isolated Pd adatom at a close-packed step edge of Pt(100); RPBE (remark: the same calculation in r2SCAN+rVV10 missed its lab check on barriers); hop barrier on the terrace at the top of the step 0.718 eV; ledge diffusion barrier, hopping at the foot of the step 0.455 eV; interlayer hopping barrier Ea, upper step edge → lower terrace 0.832 eV; excess energy of the hop-down transition state over the terrace-hop transition state 0.081 eV; step-edge exchange barrier for downward transport, referenced to the adatom at the upper edge 1.116 eV; Ehrlich-Schwoebel (ES) barrier, exchange mechanism, as descent saddle minus terrace saddle 0.365 eV
isolated Al adatom at a close-packed step edge of Nb(110); RPBE (remark: the same calculation in r2SCAN+rVV10 missed its lab check on barriers; the slab's magnetism may be an artefact); hop barrier on the terrace at the top of the step 0.235 eV; ledge diffusion barrier, hopping at the foot of the step 0.383 eV; interlayer hopping barrier Ea, upper step edge → lower terrace 0.861 eV; excess energy of the hop-down transition state over the terrace-hop transition state 0.548 eV; step-edge exchange barrier for downward transport, referenced to the adatom at the upper edge 0.385 eV; Ehrlich-Schwoebel (ES) barrier, exchange mechanism, as descent saddle minus terrace saddle 0.073 eV
Pd/Cu(111) (single adatom, B step, triangular microfacet); PBEsol (remark: the same calculation in r2SCAN+rVV10 missed its lab check on barriers); hop barrier on the terrace at the top of the step 0.044 eV; ledge diffusion barrier, hopping at the foot of the step 0.412 eV; interlayer hopping barrier Ea, upper step edge → lower terrace 0.784 eV; excess energy of the hop-down transition state over the terrace-hop transition state 0.715 eV; step-edge exchange barrier for downward transport, referenced to the adatom at the upper edge 0.102 eV; Ehrlich-Schwoebel (ES) barrier, exchange mechanism, as descent saddle minus terrace saddle 0.033 eV
single manganese adatom at an A-type step, with its square microfacet, on Ag(111); PBEsol (remark: the same calculation in r2SCAN+rVV10 missed its lab check on barriers; the adatom is metastable, as it's lower once it enters or rearranges the surface); hop barrier on the terrace at the top of the step 0.056 eV; ledge diffusion barrier, hopping at the foot of the step 0.365 eV; interlayer hopping barrier Ea, upper step edge → lower terrace 0.494 eV; excess energy of the hop-down transition state over the terrace-hop transition state 0.471 eV; step-edge exchange barrier for downward transport, referenced to the adatom at the upper edge 0.230 eV; Ehrlich-Schwoebel (ES) barrier, exchange mechanism, as descent saddle minus terrace saddle 0.207 eV